DFT results

Calculations on a Zn atom (bonded to 5 O; to 4 O without the defect; 2.89 Å from the defect) at interstitial H (charge +1; as a hydroxyl; nearest metals Ga at 2.5 Å, Zn at 2.5 Å, Zn at 2.9 Å, In at 3.1 Å and In at 3.4 Å) in reduced-density amorphous InGaZnO<sub>4</sub> (ρ = 5.24 g cm⁻³) with DFT (r2SCAN) (remark: such values missed their lab check; a learned potential made the glass) yield a C_Q(⁶⁷Zn) of 17.7 MHz and an electric field gradient asymmetry parameter of 0.56.